Relaxed structures from a DFT study of these cases:
- a 2-atom Mg cluster on bare NiSi(010), in the setting Pnma, whose b is the shortest axis
- a single Mg adatom on bare NiSi(010), in the setting Pnma, whose b is the shortest axis
- a 3-atom Mg cluster on bare NiSi(010), in the setting Pnma, whose b is the shortest axis
- a 4-atom Mg cluster on bare NiSi(010), in the setting Pnma, whose b is the shortest axis

They can include metastable forms and reference structures, such as a clean host or a free molecule. Learned potentials proposed many of the starting structures, and made any amorphous part.

A slab (Mg4Ni40Si40), relaxed in r2SCAN+rVV10 with the first 32 atoms held:
84
Lattice="10.1792 0 0 0 11.0949 0 0 0 25.1" pbc="T T F"
Si 4.181 0.468 2
Si 9.271 0.468 2
Si 1.636 2.305 2
Si 6.726 2.305 2
Ni 5.048 3.819 2
Ni 10.138 3.819 2
Ni 2.504 4.502 2
Ni 7.593 4.502 2
Si 4.181 6.016 2
Si 9.271 6.016 2
Si 1.636 7.853 2
Si 6.726 7.853 2
Ni 5.048 9.367 2
Ni 10.138 9.367 2
Ni 2.504 10.049 2
Ni 7.593 10.049 2
Ni 2.586 1.046 3.674
Ni 7.676 1.046 3.674
Ni 0.041 1.728 3.674
Ni 5.131 1.728 3.674
Si 3.453 3.242 3.674
Si 8.543 3.242 3.674
Si 0.908 5.079 3.674
Si 5.998 5.079 3.674
Ni 2.586 6.593 3.674
Ni 7.676 6.593 3.674
Ni 0.041 7.276 3.674
Ni 5.131 7.276 3.674
Si 3.453 8.79 3.674
Si 8.543 8.79 3.674
Si 0.908 10.627 3.674
Si 5.998 10.627 3.674
Si 4.195 0.278 5.181
Si 9.26 0.307 5.191
Si 1.621 2.499 5.169
Si 6.727 2.469 5.195
Ni 5.012 3.927 5.335
Ni 10.094 3.948 5.368
Ni 2.473 4.622 5.389
Ni 7.565 4.608 5.399
Si 1.613 7.733 5.448
Si 6.701 7.73 5.444
Ni 5.021 9.249 5.4
Ni 10.113 9.269 5.39
Ni 2.476 9.927 5.36
Ni 7.552 9.931 5.357
Si 4.161 6.143 5.457
Si 9.248 6.141 5.457
Ni 7.68 1.048 6.633
Ni 2.608 1.08 6.557
Ni 0.054 1.728 6.621
Ni 5.131 1.697 6.621
Si 8.519 3.146 6.902
Si 3.461 3.183 6.885
Si 0.914 10.736 6.857
Si 5.99 10.679 6.931
Si 0.868 5.043 7.186
Si 5.949 5.002 7.168
Si 3.414 8.836 7.215
Si 8.526 8.859 7.181
Ni 7.629 6.629 7.267
Ni 2.526 6.656 7.312
Ni 5.073 7.216 7.321
Ni 0.005 7.254 7.262
Si 1.795 1.918 8.528
Si 6.711 1.875 8.518
Ni 2.449 10.557 8.508
Si 4.245 0.894 8.592
Si 9.407 0.869 8.59
Ni 10.138 3.338 8.556
Ni 4.975 3.378 8.553
Ni 2.436 4.134 8.575
Ni 7.505 4.105 8.605
Ni 4.929 9.756 8.605
Ni 10.086 9.793 8.551
Ni 7.575 10.513 8.57
Si 6.652 8.341 8.795
Si 9.19 5.51 8.935
Si 4.099 5.598 8.879
Si 1.615 8.409 8.922
Mg 1.452 6.023 9.922
Mg 6.481 5.969 9.945
Mg 9.091 7.943 9.892
Mg 8.517 2.815 10.434

A slab (Mg4Ni40Si40), relaxed in RPBE with the first 32 atoms held:
84
Lattice="10.1792 0 0 0 11.0949 0 0 0 25.1" pbc="T T F"
Si 4.181 0.468 2
Si 9.271 0.468 2
Si 1.636 2.305 2
Si 6.726 2.305 2
Ni 5.048 3.819 2
Ni 10.138 3.819 2
Ni 2.504 4.502 2
Ni 7.593 4.502 2
Si 4.181 6.016 2
Si 9.271 6.016 2
Si 1.636 7.853 2
Si 6.726 7.853 2
Ni 5.048 9.367 2
Ni 10.138 9.367 2
Ni 2.504 10.049 2
Ni 7.593 10.049 2
Ni 2.586 1.046 3.674
Ni 7.676 1.046 3.674
Ni 0.041 1.728 3.674
Ni 5.131 1.728 3.674
Si 3.453 3.242 3.674
Si 8.543 3.242 3.674
Si 0.908 5.079 3.674
Si 5.998 5.079 3.674
Ni 2.586 6.593 3.674
Ni 7.676 6.593 3.674
Ni 0.041 7.276 3.674
Ni 5.131 7.276 3.674
Si 3.453 8.79 3.674
Si 8.543 8.79 3.674
Si 0.908 10.627 3.674
Si 5.998 10.627 3.674
Si 4.192 5.864 5.274
Si 9.28 5.873 5.271
Si 1.64 7.987 5.28
Si 6.729 8 5.277
Ni 2.466 4.365 5.425
Ni 7.558 4.385 5.404
Ni 5.013 9.5 5.438
Ni 10.093 9.492 5.419
Si 4.166 0.637 5.544
Si 9.254 0.629 5.52
Si 1.635 2.136 5.549
Si 6.726 2.147 5.54
Ni 5.017 3.69 5.459
Ni 10.106 3.692 5.465
Ni 2.47 10.17 5.457
Ni 7.552 10.18 5.461
Ni 2.614 6.588 6.779
Ni 7.706 6.623 6.781
Ni 5.164 7.236 6.787
Ni 0.048 7.267 6.78
Si 0.908 5.114 7.036
Si 6.031 5.098 7.033
Si 3.449 8.725 7.012
Si 8.526 8.779 7.055
Si 3.415 3.342 7.338
Si 8.523 3.388 7.33
Si 0.887 10.516 7.313
Si 5.946 10.565 7.34
Ni 0.003 1.694 7.394
Ni 5.085 1.698 7.431
Ni 2.549 1.077 7.469
Ni 7.626 1.12 7.473
Ni 5.001 4.212 8.803
Ni 10.068 4.286 8.84
Ni 2.475 4.992 8.816
Ni 7.546 4.99 8.829
Si 4.348 6.414 8.83
Si 9.352 6.48 8.815
Si 1.667 7.366 8.751
Si 6.867 7.413 8.818
Ni 5.012 8.833 8.768
Ni 10.075 8.887 8.791
Ni 2.437 9.614 8.796
Ni 7.465 9.67 8.812
Si 9.207 0.004 8.949
Si 6.669 2.72 9.062
Si 1.548 2.783 9.094
Si 4.198 11.034 9.176
Mg 1.443 0.337 10.222
Mg 4 2.322 10.166
Mg 9.045 2.349 10.163
Mg 3.425 8.413 10.753
